Computed values

Q: What does GFN1-xTB (tight binding) give for SnSi2 (I4/mmm)?
A: The volume is 16.7 Å³ per atom.